| Formula | Symmetry | Case | Theory | Remark | Configurational energy relative to the ordered R32 structure containing 75% unlike pairs [meV per atom] |
|---|---|---|---|---|---|
| ScAlO₃ | R3, no. 146 | ordered R3 structure with 50% unlike-atom pairs | MACE-MPA-0 (machine-learned potential) | - | -7.863 |
| InAlO₃ | R3, no. 146 | - | HSEsol | doubtful: it includes the strain energy of another functional's geometry | 0.439 |